Calculated properties

[HSE06@PBE] ZnSnO2 [P4mm]: theoretical minimum direct energy gap = 2.471 eV
[HSE03] TiPbO2S [Amm2], at 8 GPa: theoretical minimum direct energy gap = 1.484 eV
[HSEsol] Si4Ge3Sn [Pm]: theoretical minimum direct energy gap = 0.356 eV
[HSE06@PBE] Na3SbS4 [I-43m]: theoretical minimum direct energy gap = 2.990 eV